## W2MoSi6 (C222)
PBEsol results
formation energy: -0.45 eV per atom

## SnGeSb$_4$Se$_8$, nanosheet
r2SCAN results
remark: doubtful: it includes the strain energy of another functional's geometry
formation energy: -0.26 eV per atom

## InGaPAs (#26)
PET-MAD-S 1.6+D3(BJ) (machine-learned potential) results
formation energy: -0.40 eV per atom

## Sn2GeSi (P3m1)
LDA results
remark: doubtful: it includes the strain energy of another functional's geometry
formation energy: 0.19 eV per atom

## ordered ZnS$_{0.75}$Te$_{0.25}$ (#38)
RPBE results
remark: doubtful: it includes the strain energy of another functional's geometry
formation energy: -0.62 eV per atom

## TiTaC$_2$ (#166)
PBE results
remark: doubtful: it includes the strain energy of another functional's geometry
formation energy: -0.82 eV per atom

## Ti$_2$Sb (#139)
PBE results
formation energy: -0.47 eV per atom

## Sm$_3$InN (#221)
r2SCAN results
formation energy: -0.97 eV per atom

## ZrTiSn$_2$S$_8$, nanosheet
PBE results
formation energy: -0.83 eV per atom

## Ta$_2$W$_2$Mo (#42)
PBEsol results
formation energy: -0.05 eV per atom

## Mg$_6$SeTe$_5$ (#164)
LDA results
remark: doubtful: it includes the strain energy of another functional's geometry
formation energy: -0.85 eV per atom

## Zr$_2$CN (#166)
PET-MAD-S 1.6 (machine-learned potential) results
formation energy: -1.59 eV per atom

## ordered W$_{0.75}$Mo$_{0.25}$Te$_2$ (#6)
PBE+D3(BJ) results
formation energy: -0.12 eV per atom

## PbCdS$_2$O$_6$ (#6)
MACE-MPA-0 (machine-learned potential) results
formation energy: -1.37 eV per atom

## Cs$_2$GeF$_6$ (cesium hexafluorogermanate) (#225)
PBEsol results
formation energy: -2.87 eV per atom

## Ru$_2$Ni$_3$PtAl$_6$ (#8)
SCAN results
remark: doubtful: it includes the strain energy of another functional's geometry
formation energy: -0.92 eV per atom

## Na3As-type Rb3As (P63/mmc)
WC results
remark: doubtful: it includes the strain energy of another functional's geometry
formation energy: -0.41 eV per atom

## BP (boron phosphide) (#166)
SevenNet-l3i5 (machine-learned potential) results
formation energy: -0.36 eV per atom
lab value: BP (cubic, F-43m): formation enthalpy = -27.6 kcal/mol (298 K)

## Mg$_2$ZnO$_3$ (#11)
vdW-DF results
formation energy: -2.51 eV per atom

## Sc2AlGaO6 (Cm)
PBEsol results
formation energy: -3.08 eV per atom

## Na$_4$PdAu$_3$Pb$_4$ (#21)
PET-OMat-S (machine-learned potential) results
formation energy: -0.26 eV per atom

## CaZn$_3$Cu$_2$ (#191)
revPBE results
remark: doubtful: it includes the strain energy of another functional's geometry
formation energy: -0.19 eV per atom

## PbSnSe$_3$ (#156), nanosheet, 1 layer
rev-vdW-DF2 results
formation energy: -0.30 eV per atom

## Fe2Co2NiPt3 (I4mm)
PET-OMat-S (machine-learned potential) results
formation energy: -0.08 eV per atom